Computed values

Within transition-state theory with Eckart tunneling on r²SCAN-D4//ωB97X-D3(BJ), the gas-phase reaction Al(CH₃)₃ + CH₃SH → Al(CH₃S)(CH₃)₂ + CH₄ (remark: the same calculation in ωB97M-V missed its lab check on rates) is found to have a log10 of the rate constant in cm³ molecule⁻¹ s⁻¹ (100 °C, high-pressure limit) of -13.5, a log10 of the rate constant in cm³ molecule⁻¹ s⁻¹ (200 °C, high-pressure limit) of -13.6, a log10 of the rate constant in cm³ molecule⁻¹ s⁻¹ (300 °C, high-pressure limit) of -13.6 and a log10 of the rate constant in cm³ molecule⁻¹ s⁻¹ (400 °C, high-pressure limit) of -13.6.

Within transition-state theory with Eckart tunneling on ωB97M-V//ωB97X-D3(BJ), gas-phase H₂S activation by RhCl(CO) through oxidative addition to yield RhH(SH)Cl(CO) (remark: this method missed its lab check on rates; in ωB97M-V at 300 °C it's limited by collisions, so only an upper bound; needs a change of spin, so may be far slower; another path, which needs no crossing of spins, may set the rate; overstated, as the saddle lies below the reactants; may be far slower at low pressure) is found to have a log10 of the rate constant in cm³ molecule⁻¹ s⁻¹ (100 °C, singlet path, high-pressure limit) of -9.4, a log10 of the rate constant in cm³ molecule⁻¹ s⁻¹ (200 °C, singlet path, high-pressure limit) of -9.3, a log10 of the rate constant in cm³ molecule⁻¹ s⁻¹ (300 °C, singlet path, high-pressure limit) of -9.4 and a log10 of the rate constant in cm³ molecule⁻¹ s⁻¹ (400 °C, singlet path, high-pressure limit) of -9.6.

Within transition-state theory with Eckart tunneling on ωB97M-V//ωB97X-D3(BJ), the formation of ScCl₂ and GeH₃Cl from ScCl₃ and GeH₃ via gas-phase abstraction (remark: not checked against measurements; in ωB97M-V at 300 °C it's limited by the products' separation, so only an upper bound; overstated, as the saddle lies below the reactants) is found to have a log10 of the rate constant in cm³ molecule⁻¹ s⁻¹ (100 °C, high-pressure limit) of -20.9, a log10 of the rate constant in cm³ molecule⁻¹ s⁻¹ (200 °C, high-pressure limit) of -18.6, a log10 of the rate constant in cm³ molecule⁻¹ s⁻¹ (300 °C, high-pressure limit) of -17.0 and a log10 of the rate constant in cm³ molecule⁻¹ s⁻¹ (400 °C, high-pressure limit) of -16.0.

Within transition-state theory with Eckart tunneling on PW6B95-D3(BJ)//ωB97X-D3(BJ), the gas-phase ligand-exchange reaction Pt(acac)2 + BCl₃ → Pt(acac)Cl + BCl₂OC(CH₃)(CHC(CH₃)(O)) (acac: acetylacetonate) (remark: not checked against measurements; the pair may be trapped as a complex) is found to have a log10 of the rate constant in cm³ molecule⁻¹ s⁻¹ (100 °C, high-pressure limit) of -19.7, a log10 of the rate constant in cm³ molecule⁻¹ s⁻¹ (200 °C, high-pressure limit) of -18.7, a log10 of the rate constant in cm³ molecule⁻¹ s⁻¹ (300 °C, high-pressure limit) of -18.0 and a log10 of the rate constant in cm³ molecule⁻¹ s⁻¹ (400 °C, high-pressure limit) of -17.5.

Within transition-state theory with Eckart tunneling on PBE0-D3(BJ)//ωB97X-D3(BJ), the gas-phase ligand exchange SiH2(CH3)(N(CH3)2) + AlH3 → SiH3N(CH3)2 + AlH2(CH3) (remark: not checked against measurements) is found to have a log10 of the rate constant in cm³ molecule⁻¹ s⁻¹ (100 °C, high-pressure limit) of -20.5, a log10 of the rate constant in cm³ molecule⁻¹ s⁻¹ (200 °C, high-pressure limit) of -19.2, a log10 of the rate constant in cm³ molecule⁻¹ s⁻¹ (300 °C, high-pressure limit) of -18.3 and a log10 of the rate constant in cm³ molecule⁻¹ s⁻¹ (400 °C, high-pressure limit) of -17.7.

the gas-phase ligand exchange Rh(Me-amd)(CO)2 + Si2H6 → RhH(CO)2 + CH3NC(CH3)N(CH3)SiH2SiH3 (Me-amd: N,N'-dimethylacetamidinate) was studied in transition-state theory with Eckart tunneling on ωB97M-V//ωB97X-D3(BJ) (remark: not checked against measurements), where its log10 of the rate constant in cm³ molecule⁻¹ s⁻¹ (100 °C, high-pressure limit) equals -21.1, its log10 of the rate constant in cm³ molecule⁻¹ s⁻¹ (200 °C, high-pressure limit) equals -19.9, its log10 of the rate constant in cm³ molecule⁻¹ s⁻¹ (300 °C, high-pressure limit) equals -19.0 and its log10 of the rate constant in cm³ molecule⁻¹ s⁻¹ (400 °C, high-pressure limit) equals -18.4.

Within transition-state theory with Eckart tunneling on r²SCAN-D4//ωB97X-D3(BJ), the gas-phase reaction ZrClI₃ + HI → ZrI₄ + HCl (remark: the same calculation in ωB97M-V missed its lab check on rates) is found to have a log10 of the rate constant in cm³ molecule⁻¹ s⁻¹ (100 °C, high-pressure limit) of -17.5, a log10 of the rate constant in cm³ molecule⁻¹ s⁻¹ (200 °C, high-pressure limit) of -16.6, a log10 of the rate constant in cm³ molecule⁻¹ s⁻¹ (300 °C, high-pressure limit) of -16.0 and a log10 of the rate constant in cm³ molecule⁻¹ s⁻¹ (400 °C, high-pressure limit) of -15.6.

Within transition-state theory with Eckart tunneling on PW6B95-D3(BJ)//ωB97X-D3(BJ), the reaction of gaseous SiH(N(CH₃)₂)3 with SiH₂Cl₂ to give SiCl(N(CH₃)₂)3 and SiH₃Cl (remark: not checked against measurements; part of the path wasn't followed, so the barrier may be higher) is found to have a log10 of the rate constant in cm³ molecule⁻¹ s⁻¹ (100 °C, high-pressure limit) of -31.4, a log10 of the rate constant in cm³ molecule⁻¹ s⁻¹ (200 °C, high-pressure limit) of -28.0, a log10 of the rate constant in cm³ molecule⁻¹ s⁻¹ (300 °C, high-pressure limit) of -25.8 and a log10 of the rate constant in cm³ molecule⁻¹ s⁻¹ (400 °C, high-pressure limit) of -24.2.

Within transition-state theory with Eckart tunneling on PW6B95-D3(BJ)//ωB97X-D3(BJ), the gas-phase reaction TiCl₂F₂ + HF → TiClF₃ + HCl (remark: the same calculation in ωB97M-V missed its lab check on rates) is found to have a log10 of the rate constant in cm³ molecule⁻¹ s⁻¹ (100 °C, high-pressure limit) of -17.3, a log10 of the rate constant in cm³ molecule⁻¹ s⁻¹ (200 °C, high-pressure limit) of -16.4, a log10 of the rate constant in cm³ molecule⁻¹ s⁻¹ (300 °C, high-pressure limit) of -15.8 and a log10 of the rate constant in cm³ molecule⁻¹ s⁻¹ (400 °C, high-pressure limit) of -15.4.

the gas-phase protolysis Pt(CH3)2CpI + HI → Pt(CH3)CpI2 + CH4 was studied in transition-state theory with Eckart tunneling on PBE0-D3(BJ)//ωB97X-D3(BJ) (remark: the same calculation in ωB97M-V missed its lab check on rates), where its log10 of the rate constant in cm³ molecule⁻¹ s⁻¹ (100 °C, high-pressure limit) equals -26.8, its log10 of the rate constant in cm³ molecule⁻¹ s⁻¹ (200 °C, high-pressure limit) equals -24.1, its log10 of the rate constant in cm³ molecule⁻¹ s⁻¹ (300 °C, high-pressure limit) equals -22.3 and its log10 of the rate constant in cm³ molecule⁻¹ s⁻¹ (400 °C, high-pressure limit) equals -21.0.

the gas-phase abstraction Zn(C2H5)2 + NH2 → Zn(C2H4)(C2H5) + NH3 was studied in transition-state theory with Eckart tunneling on PBE0-D3(BJ)//ωB97X-D3(BJ) (remark: overstated, as the saddle lies below the reactants), where its log10 of the rate constant in cm³ molecule⁻¹ s⁻¹ (100 °C, high-pressure limit) equals -9.4, its log10 of the rate constant in cm³ molecule⁻¹ s⁻¹ (200 °C, high-pressure limit) equals -9.9, its log10 of the rate constant in cm³ molecule⁻¹ s⁻¹ (300 °C, high-pressure limit) equals -10.4 and its log10 of the rate constant in cm³ molecule⁻¹ s⁻¹ (400 °C, high-pressure limit) equals -10.7.

Within transition-state theory with Eckart tunneling on r²SCAN-D4//ωB97X-D3(BJ), the exchange reaction BCl(CH₃)₂(g) + Al(CH₃)₃(g) → B(CH₃)₃(g) + Al(CH₃)₂Cl(g) (remark: not checked against measurements; overstated, as the saddle lies below the reactants) is found to have a log10 of the rate constant in cm³ molecule⁻¹ s⁻¹ (100 °C, high-pressure limit) of -12.7, a log10 of the rate constant in cm³ molecule⁻¹ s⁻¹ (200 °C, high-pressure limit) of -13.2, a log10 of the rate constant in cm³ molecule⁻¹ s⁻¹ (300 °C, high-pressure limit) of -13.4 and a log10 of the rate constant in cm³ molecule⁻¹ s⁻¹ (400 °C, high-pressure limit) of -13.6.